Within AM05, Mg2In3 (space group R-3m) is found to have a formation energy of -0.1 eV/atom.
Within DFT-r2SCAN, VPt2Ni2 (space group C2/m) is found to have a formation energy of -0.3 eV/atom.
ScSb2S4Br (space group C2/m) was studied in DFT-r2SCAN, where its formation energy equals -1.0 eV/atom.
Within PBEsol+D3(BJ), ordered Mg0.2Zn0.8Se0.4Te0.6 (space group R3m) (remark: doubtful: it includes the strain energy of another functional's geometry) is found to have a formation energy of -0.5 eV/atom.